First-principles data

compound  symmetry  case  functional  remark  result  expt.
orthorhombic CdC$_{10}$N$_{2}$H$_{8}$Br$_{2}$  Cmmm  -  HSE  -  theoretical direct band gap 3.48 eV; theoretical energy gap including spin-orbit interaction 3.00 eV  -
tetragonal Sr$_{2}$Pt$_{3}$Ga$_{4}$Sn  P$\bar{4}$m2  -  r²SCAN  -  principal component of the electric field gradient at the strontium site 2.87 ×10²¹ V/m²; EFG asymmetry parameter η at the Sr site 0.55; Sr quadrupolar coupling constant C$_{Q}$ (absolute value) 21.1 MHz; Sr NQR frequency ν$_{NQR}$ (highest line) 3.43 MHz; principal component of the electric field gradient at the tin site -15.7 ×10²¹ V/m²; EFG asymmetry parameter η at the Sn site 0.00  -
hexagonal Ti$_{7}$Nb$_{3}$Ga$_{3}$Sb$_{3}$  P$\bar{6}$2m  Mössbauer hyperfine parameters of 121Sb  r²SCAN  -  Sb Mössbauer shift δ (w.r.t. InSb) 2.35 mm/s; Sb quadrupole coupling constant 5.57 mm/s; principal component of the electric field gradient at the antimony site -12.7 ×10²¹ V/m²; EFG asymmetry parameter η at the Sb site 0.46  -
tetragonal ZrCuGaGe  P4/nmm  -  r²SCAN  -  EFG asymmetry parameter η at the Ga site 0.00; Ga quadrupolar coupling constant C$_{Q}$ (absolute value) 14.8 MHz; Ga NQR frequency ν$_{NQR}$ (highest line) 7.42 MHz; principal component of the electric field gradient at the germanium site 12.8 ×10²¹ V/m²; EFG asymmetry parameter η at the Ge site 0.00; Ge quadrupolar coupling constant C$_{Q}$ (absolute value) 60.5 MHz  -
triclinic C$_{11}$H$_{15}$N$_{5}$O$_{3}$  P$\bar{1}$  -  r²SCAN+rVV10  -  m$_{e}$* 10.00 m_e  -
monoclinic Li$_{2}$MgRhO$_{4}$  P2/m  -  r²SCAN  -  plasma frequency 1.36 eV; root-mean-square Fermi velocity 1.24 ×10⁵ m/s; figure of merit ρ$_{0λ}$ 35.2 ×10⁻¹⁶ Ω m²; minimum plasma frequency 0.63 eV; plasma frequency along the direction where it is highest 1.64 eV; electrical resistivity times electron mean free path (ρ·λ) for transport along the best axis 23.1 ×10⁻¹⁶ Ω m²  -
orthorhombic NiSnSe  Pca2$_{1}$  -  r²SCAN  -  C$_{11}$ 200 GPa; C$_{12}$ 51.8 GPa; C$_{13}$ 47.9 GPa; C$_{22}$ 196 GPa; C$_{23}$ 46.4 GPa; C$_{33}$ 205 GPa  -
SmH3  P-3c1  -  r²SCAN  4f levels left out  pressure derivative of the band gap -30.1 meV/GPa; theoretical band gap volume deformation potential 2.30 eV; theoretical volume deformation potential of the minimum direct band gap 2.30 eV; bulk modulus under hydrostatic loading 76.4 GPa  SmH3 (fcc metal sublattice, Fm-3m): bulk modulus 80 GPa (high-pressure phase, extrapolated to zero pressure, pressure derivative fixed at 4, equation of state fit)